First-principles data

We ran DFT-PBEsol on a V_Se^× center in rock-salt SnSe (space group Fm-3m) (selenium-rich, 32 atoms/cell) (remark: doubtful) and found that its defect formation enthalpy ΔH_f is 2.01 eV.